When (001) cleavage through a layer of substitutional Sn on Si sites in molybdenum disilicide (MoSi₂) (space group I4/mmm, tetragonal) (C11b structure, 2.44 Sn per nm² or 1 per 4 primitive cells of the plane, neutral cell, cut between atomic planes 1.33 Å apart, with Si outermost on both sides) is calculated with DFT-r2SCAN, the decohesion stress at 0.25 Å opening without atomic relaxation is 23.5 GPa, the decohesion stress at 0.45 Å opening without atomic relaxation is 30.0 GPa, the decohesion stress at 0.6 Å opening without atomic relaxation is 31.0 GPa, the decohesion stress at 0.65 Å opening without atomic relaxation is 30.9 GPa, the decohesion stress at 0.9 Å opening without atomic relaxation is 28.0 GPa and the decohesion stress at 1.4 Å opening without atomic relaxation is 16.0 GPa.